Computed values

Q: What does r2SCAN+rVV10 give for the band of the O-H stretch of weakly hydrogen-bonded OH bonded to Si (the lower in wavenumber of 2 such; 3 modes per cell) at the reacting site before the step O-H* + Hf(OiPr)4 → O-Hf(OiPr)3* + iPrOH on α-cristobalite SiO2(101) with 4.9 single silanols per nm² (1.6 nm² cell) (remark: such values missed their lab check in r2SCAN+rVV10; rough for a hydrogen-bonded group)?
A: The band position with Morse anharmonic correction is 3498 1/cm.